DFT results

We ran optB88-vdW//rev-vdW-DF2 on the reaction Ni(dmap)2* + H* → Ni(dmap)* + Hdmap* on Ni/Si-terminated NiSi(111) (Hdmap: 1-dimethylamino-2-propanol, dmap: 1-dimethylamino-2-propoxide) (remark: the same calculation in rev-vdW-DF2 missed its lab check; the saddle is only one stage's, and another may be higher; the barrier may be far too high, as the path may not begin at the reactant's lowest pose; DFT didn't follow the whole path) and found that its energy barrier measured from the isolated adsorbed reactants is 3.21 eV.

When the reaction Ir(EtCp)(cod)* + O* → Ir(EtCp)* + cyclo[CH(O)CH2CH2CHCHCH2CH2CH]* on Ir(211) precovered with 7.7 O per nm² (1.82 nm² cell, cod: 1,5-cyclooctadiene) is calculated with optB88-vdW//rev-vdW-DF2 (remark: the same calculation in rev-vdW-DF2 missed its lab check on clean surfaces' barriers; the path may rise further; only an estimate, as no saddle converged; further bonds break past the saddle), the energy barrier measured from the isolated adsorbed reactants is 2.94 eV.

When the reaction Zr(C2H5)Cp2Cl* + H* → ZrCp2Cl* + C2H6* on Al-terminated D023-ZrAl3(110) is calculated with rev-vdW-DF2 (remark: this method missed its lab check; a lower minimum lies just before the saddle), the energy barrier measured from the isolated adsorbed reactants is 0.63 eV.

When the reaction Ru(CH2CHCH2)2(cod)* + O* → Ru(CH2CHCH2)(CH2CCH2)(cod)* + OH* on Ru(0001) precovered with 7.5 O per nm² (1.59 nm² cell, cod: 1,5-cyclooctadiene) is calculated with r2SCAN+rVV10//rev-vdW-DF2 (remark: the same calculation in rev-vdW-DF2 missed its lab check on clean surfaces' barriers), the energy barrier measured from the isolated adsorbed reactants is 1.70 eV.

We ran optB88-vdW//rev-vdW-DF2 on the reaction AlH(CH3)2* + NiCl2* → AlH(CH3)2Cl* + NiCl* on the Al-terminated NiAl(100) surface (remark: the same calculation in rev-vdW-DF2 missed its lab check) and found that its energy barrier measured from the isolated adsorbed reactants is 0.30 eV.

When the hydrogenation of hfac* by H2O* to hfacH* and OH* on Rh(100) (Hhfac: hexafluoroacetylacetone (enol), hfac: hexafluoroacetylacetonate) is calculated with r2SCAN+rVV10//rev-vdW-DF2 (remark: the same calculation in rev-vdW-DF2 missed its lab check; a lower minimum lies just before the saddle), the energy barrier measured from the isolated adsorbed reactants is 0.02 eV.

We ran RPBE//rev-vdW-DF2 on the reaction TiCpCl3* + H* → TiCpCl2* + HCl* on Si-terminated TiSi(210) (axes b < c < a) (remark: only an estimate, as no saddle converged) and found that its energy barrier measured from the isolated adsorbed reactants is 1.32 eV.

When the reaction Hf(CH3O)(MeCp)2N* + H* → Hf(MeCp)2N* + CH3OH* on Hf/N-terminated HfN(100) is calculated with rev-vdW-DF2 (remark: this method missed its lab check; a much lower path may exist), the energy barrier measured from the isolated adsorbed reactants is 2.65 eV.

We ran optB88-vdW//rev-vdW-DF2 on the Si3H8* + Cl* → SiH3SiH2SiH2* + HCl* step on Si-terminated NbSi2(10-12) bearing a Cl precoverage of 9.1 atoms per nm² (in-plane cell area 1.53 nm²) (remark: the same calculation in rev-vdW-DF2 missed its lab check on clean surfaces' barriers; the surface itself rearranges; an adsorbed state may be short-lived; it may split as it lands; the layer rearranges into a higher form than its reference, and a lower one may exist; the layer has a lower arrangement that the search missed; the barrier may be too high, as the path starts above the reactants' lowest state; the search may have missed a lower arrangement of the layer; may include a further rebuilding of the surface) and found that its energy barrier measured from the isolated adsorbed reactants is 2.64 eV.

When the elementary step Al(C2H5)2(ads) + CuCl(ads) → Al(C2H5)2Cl(ads) + Cu(ads) on η2-CuAl(001) (Al/Cu termination, axes b < c < a) is calculated with optB88-vdW//rev-vdW-DF2 (remark: the same calculation in rev-vdW-DF2 missed its lab check; the path's real top is probably higher; only an estimate, as no saddle converged), the energy barrier measured from the isolated adsorbed reactants is 0.51 eV.

When the reaction Al(CH3)2Cl* + RuF5* → Al(CH3)2ClF* + RuF4* on Al/Ru-terminated RuAl(110) is calculated with rev-vdW-DF2 (remark: this method missed its lab check; the path may rise further; only an estimate, as no saddle converged; further bonds break past the saddle), the energy barrier measured from the isolated adsorbed reactants is 0.25 eV.

We ran RPBE//rev-vdW-DF2 on WCl5_ads + Si(CH3)3_ads → WCl4_ads + SiCl(CH3)3_ads over W(110) (remark: only an estimate, as no saddle converged) and found that its energy barrier measured from the isolated adsorbed reactants is 2.07 eV.

We ran RPBE//rev-vdW-DF2 on the elementary step SiCH3* + H* → CH4* + Si* on Mo5Si3(110) with Si termination (remark: a lower path, on which other bonds change too, may exist) and found that its energy barrier measured from the isolated adsorbed reactants is 2.60 eV.

When the reaction ScI3* + Al* → ScI2* + AlI* on Al/Sc-terminated Al3Sc(111) precovered with 16.4 Al per nm² (in-plane cell area 1.16 nm²) is calculated with optB88-vdW//rev-vdW-DF2 (remark: the same calculation in rev-vdW-DF2 missed its lab check on clean surfaces' barriers; the surface itself rearranges; the layer rearranges into a lower form than its reference; an adsorbed state may be short-lived; a lower minimum lies just before the saddle), the energy barrier measured from the isolated adsorbed reactants is 0.39 eV.

We ran optB88-vdW//rev-vdW-DF2 on the reaction of adsorbed H2 with adsorbed F to give adsorbed HF and adsorbed H on Mo(321) pre-covered with 10.8 F atoms per nm² (in-plane cell area 1.11 nm²) (remark: the same calculation in rev-vdW-DF2 missed its lab check on clean surfaces' barriers) and found that its energy barrier measured from the isolated adsorbed reactants is 1.07 eV and its reverse activation barrier from the separately adsorbed products is 0.69 eV.

We ran RPBE//rev-vdW-DF2 on Si3H8* + Br* → SiH3SiH2SiH2* + HBr* on the Si-terminated HfSi(210) surface (b < c < a) (remark: an adsorbate has partly split; close to its periodic image, so may depend on the cell's size; a much lower path may exist; the path's real top is probably higher; only an estimate, as no saddle converged) and found that its energy barrier measured from the isolated adsorbed reactants is 2.71 eV.

We ran rev-vdW-DF2 on the reaction Cu(CH3CH(CH2)CH3)* + H* → Cu* + CH3CH(CH3)CH3* on Al/Cu-terminated θ-CuAl2(101) (remark: this method missed its lab check; a bond is so stretched that an adsorbate may be little more than its pieces; the barrier may be far too high, as the path may not begin at the reactant's lowest pose; the path may not begin at the reactant's pose) and found that its energy barrier measured from the isolated adsorbed reactants is 0.97 eV.

We ran RPBE//rev-vdW-DF2 on the formation of Ta(NH)I2* and HI* from Ta(NH)I3* and H* on the nitrogen-terminated (10-11) facet of ε-TaN (remark: a pose with a barely broken bond is lower; the barrier may be far too high, as the path may not begin at the reactant's lowest pose) and found that its energy barrier measured from the isolated adsorbed reactants is 2.80 eV.

We ran RPBE//rev-vdW-DF2 on the reaction Ni(tmeda)Cl* + AlH(CH3)2Cl* → NiH(tmeda)Cl* + Al(CH3)2Cl* on Al-terminated Ni2Al3(10-11) (tmeda: tetramethylethylenediamine) (remark: the barrier may be far too high, as the path may not begin at the reactant's lowest pose) and found that its energy barrier measured from the isolated adsorbed reactants is 1.41 eV.

We ran RPBE//rev-vdW-DF2 on Co(N,N,N',N'-tetramethylethylenediamine)(C2H5)Cl* + H* → Co(N,N,N',N'-tetramethylethylenediamine)Cl* + C2H6* on Co(0001) (tmeda: tetramethylethylenediamine) (remark: the barrier may be far too high, as the path may not begin at the reactant's lowest pose; further bonds break past the saddle) and found that its energy barrier measured from the isolated adsorbed reactants is 1.43 eV.

We ran optB88-vdW//rev-vdW-DF2 on the reaction NiCp2* + O* → Ni(Cp)* + cyclo[CH(O)CHCHCHCH]* on Ni(111) (remark: the same calculation in rev-vdW-DF2 missed its lab check; the program warned about an electronic state; the path may rise further; a lower path, on which other bonds change too, may exist; only an estimate, as no saddle converged) and found that its energy barrier measured from the isolated adsorbed reactants is 0.28 eV.

When the reaction TiCpCl3* + H* → TiCpCl2* + HCl* on Si-terminated C54-TiSi2(111) precovered with 13.9 H per nm² (in-plane cell area 1.36 nm²) is calculated with rev-vdW-DF2 (remark: this method missed its lab check on clean surfaces' barriers; the surface itself rearranges; may include a further rebuilding of the surface), the energy barrier measured from the isolated adsorbed reactants is 1.49 eV.

We ran rev-vdW-DF2 on the reaction Al(CH3)3F* + PtF5* → Al(CH3)2F* + Pt(CH3)F5* on Pt(111) (remark: this method missed its lab check; a bond is so stretched that an adsorbate may be little more than its pieces; a lower minimum lies just before the saddle; only an estimate, as no saddle converged) and found that its energy barrier measured from the isolated adsorbed reactants is 1.10 eV.

We ran r2SCAN+rVV10//rev-vdW-DF2 on the reaction H2* + I* → HI* + H* on Si-terminated ZrSi2(021) (axes c < a < b) (remark: the same calculation in rev-vdW-DF2 missed its lab check) and found that its energy barrier measured from the isolated adsorbed reactants is 1.47 eV.